First-principles data

Q: What does GGA-PBE give for ReLiSrBaO6 (F-43m) (remark: doubtful: the cell and its end members may not have kept one structure)?
A: The E_mix (ref. Ba2LiReO6 and Sr2LiReO6, both Fm-3m) is 6.838 meV atom⁻¹.